Computed values

When LiScNiSi (F$\bar{4}$3m, cubic) is calculated with r2SCAN, the lowest zone-center optical phonon frequency (negative if imaginary) is 211.2 cm⁻¹.